Formula & Space group & Case & Theory & Result \\
\hline
SrAuAs & P$\bar{6}$m2 & at 0.5 GPa & vdW-DF3-opt2 & density of states within about 0.2 eV of the Fermi level 0.145 states/eV per atom \\
NiVO$_3$ & R$\bar{3}$ & - & DFT (r2SCAN) & volume 9.6 Å³/atom \\